DFT (r2SCAN) gives CrNiC in C2/m a maximum atomic magnetic moment μ_max of 1.64 Bohr magnetons, a Js of 0.00 T, an absolute value of the spin polarization at EF of 0.00 % and an energy of the lowest non-ferromagnetic order relative to the ferromagnetic state of -41 meV per magnetic atom.
DFT (r2SCAN) gives CaCu₄O₃ in Pmma (remark: the magnetic order is undecided) a maximum atomic magnetic moment μ_max of 0.19 Bohr magnetons, a Js of 0.00 T, an absolute value of the spin polarization at EF of 0.00 % and an energy of the lowest non-ferromagnetic order relative to the ferromagnetic state of -2 meV per magnetic atom.
Experiment gives Fe2Co (phase not stated) a saturation magnetisation of 2.43 T (298 K, saturation induction, approximate composition). DFT (r2SCAN) gives Fe₂Co in P3̄m1 a maximum atomic magnetic moment μ_max of 2.95 Bohr magnetons, a Js of 2.45 T, an absolute value of the spin polarization at EF of 32 % and an energy of the lowest non-ferromagnetic order relative to the ferromagnetic state of 267 meV per magnetic atom.
r2SCAN+rVV10 gives Fe₄S₃ in I4/mmm a maximum atomic magnetic moment μ_max of 3.26 Bohr magnetons, a Js of 0.00 T, an absolute value of the spin polarization at EF of 0.00 % and an energy of the lowest non-ferromagnetic order relative to the ferromagnetic state of -85 meV per magnetic atom.
r2SCAN+U gives V₇WO₁₆ in Cm a maximum atomic magnetic moment μ_max of 1.39 Bohr magnetons, a Js of 0.43 T and an energy of the lowest non-ferromagnetic order relative to the ferromagnetic state of 8 meV per magnetic atom.
DFT (r2SCAN) predicts that Sc₄MnRh₆Si₆ in Im3̄m has a maximum atomic magnetic moment μ_max of 3.46 Bohr magnetons, a Js of 0.00 T, an absolute value of the spin polarization at EF of 0.00 % and an energy of the lowest non-ferromagnetic order relative to the ferromagnetic state of -38 meV per magnetic atom.
r2SCAN+rVV10 gives MgScCl4 in P3m1 (remark: the magnetic order is undecided) a maximum atomic magnetic moment μ_max of 0.52 Bohr magnetons, a Js of 0.09 T and an energy of the lowest non-ferromagnetic order relative to the ferromagnetic state of 0.0 meV per magnetic atom.
DFT (r2SCAN) predicts that TiCrGe in Pnma has a maximum atomic magnetic moment μ_max of 2.64 Bohr magnetons, a Js of 0.00 T, an absolute value of the spin polarization at EF of 0.00 % and an energy of the lowest non-ferromagnetic order relative to the ferromagnetic state of -265 meV per magnetic atom.